| compound | symmetry | system | theory | result |
|---|---|---|---|---|
| NiPtMnCo2Fe5 | Pm | - | r²SCAN | magnetization M 2.23 μB/atom |
| Mg9Te8S | Cm | intermediate pair configuration | r²SCAN | minimum S–S separation 6.369 Å |
| ordered TiSi0.5Ge1.5 | C2 | - | MACE-MPA-0 (machine-learned potential) | ΔH_f -0.44 eV per atom |
| niobium nitride (NbN) | I41md | (110) facet, film 5.1 angstroms in thickness | GGA-PBE | surface energy γ 2.72 J/m^2 |